At the r²SCAN+rVV10 level, orthorhombic strontium bromide (SrBr2) (Pnma, #62) shows a lattice thermal conductivity along the least conductive direction at room temperature (BTE, r2SCAN) of 1.35 W m-1 K-1, a coherence fraction κC/(κP + κC) at room temperature in vdW-corrected r2SCAN of 7 %, a r2SCAN+vdW average phonon linewidth-to-frequency ratio at room temperature of 2.7 %, a highest-to-lowest directional ratio of lattice thermal conductivity κl at room temperature obtained by solving the BTE with r2SCAN force constants of 1.28, a cutoff MFP giving half of the total lattice thermal conductivity at room temperature by the BTE with the r2SCAN meta-GGA of 22.2 nm and a Tr(κL)/3 of the isotopically pure material at room temperature (BTE, r2SCAN functional) of 1.58 W m-1 K-1.